First-principles data

Compound, Space group, System, Theory, Remark, Result
PbAt2, R-3m, -, r2SCAN+rVV10, -, hole mass (harmonic mean over directions) 0.555 m_e
MgScPt4Ga2, Amm2, -, WC, -, density of states within about 0.2 eV of the Fermi level 0.339 states/eV per atom
NbPd6Cu, Cmmm, "chemically ordered, Cmmm", HSE06, -, density of states within about 0.4 eV of the Fermi level 0.523 states/eV per atom
Ca2Hf2Ni11Pd, I4/mmm, -, r2SCAN, -, volume 13.5 Å³ per atom
CrFe3, Pm-3m, -, PBEsol, doubtful, density 8.771 g/cm³; mean distance to the nearest neighbour 2.449 Å; lattice constant a 3.464 Å; mean distance from the Fe site to its 12 nearest neighbours 2.449 Å
CoCuAs, P4/nmm, -, r2SCAN, -, density of states within about 0.2 eV of the Fermi level 0.571 states/eV per atom; spin polarisation near the Fermi level 39.79 %; largest spin moment on one atom 0.665 μB
C18H8N4O2, C2/m, at 4 GPa, HSE06+D3, -, longest distance from O to its first shell of neighbours 1.228 Å; change in volume -14.27 %
NbRe3S4Se4, P-6m2, -, r2SCAN+D3(BJ), -, formation energy -0.48 eV per atom